r2SCAN run on C interstitial at the asymmetric 64° (8 -9 1 12)/(3 2 -5 -18) grain boundary in hcp Ru, rank 2 among 106 sites, lowest MLIP energy first, solute density 0.8 nm⁻² (remark: not checked against measurements) finished: segregation energy from its most stable site in bulk Ru (negative if bound) = -1.48 eV